| crystal | space group | functional | calculated band gap [eV] |
|---|---|---|---|
| Y4AsP2Te | Cmmm | r2SCAN+SOC | 0.00 |
| BaSrH3Cl | C2/m | HSE06 | 2.90 |